Computed values

CoNi4Cu5 (space group C2/m), (110)-oriented surface, 10.1 Å film
functional: HISS
calculated VBM–CBM gap: 0.00 eV

SnGe5 (space group P3m1), neutral Ge monovacancy (site 2 of 10), 48-atom cell, Sn-rich
functional: DFT (r2SCAN)
formation energy E_f: 2.56 eV

GaTaO4 (gallium orthotantalate) (space group I41md), (110)-oriented surface, 11.6 Å film
functional: DFT (PBEsol)
electron affinity χ: 5.32 eV

CuGeP2, (110)-cut slab, about 8 Å thick (on the ordered crystal's own axes)
functional: SOGGA
near-Fermi-level density of states (DOS, window half-width ≈ 0.2 eV): 0.330 states/eV per atom

MoGe2O6 (space group C2/c), (001)-oriented surface, 10.6 Å film
functional: hybrid DFT (HSE06)
magnetic moment per atom: 0.11 Bohr magnetons per atom

SrCu3Si2 (space group P63/mmc), Ge dopant on a Si site, 1 in 12
functional: r2SCAN+rVV10
near-Fermi-level density of states (DOS, window half-width ≈ 0.4 eV): 0.361 states/eV per atom

BaCu2Sb2 (space group P4/nmm), (100) surface, 6.9 Å film
functional: DFT (LDA)
electron work function: 4.09 eV

TiVMo2N4 (space group P3m1), Mn dopant on a vanadium site, 1 in 4
functional: DFT (PBEsol)
remark: doubtful: the cells may differ in a second way, such as a distortion that only some of them made, so their differences needn't come from the stated change
near-Fermi-level density of states (DOS, window half-width ≈ 0.4 eV): 0.490 states/eV per atom

Mg3ZrCu8 (space group P3m1), Co dopant on a Cu site (site 1 of 4), 1 in 24
functional: DFT (LDA)
remark: doubtful: it includes the strain energy of another functional's geometry
substitutional energy: 0.78 eV

Ag2HgGeSe2Te2 (space group Fmm2), (110)-oriented surface, 12.3 Å film
functional: DFT (r2SCAN)
nearest-neighbor distance averaged over all atoms: 2.518 Å
minimum nearest-neighbour distance: 2.311 Å

Ir2Ni5Ga (space group Fmmm), (110) surface, 6.3 Å film
functional: DFT (r2SCAN)
remark: doubtful
electron work function: 5.04 eV

NiGeP3 (space group Cc), (010) surface, 10.6 Å film
functional: hybrid DFT (HSE06)
electron work function: 4.63 eV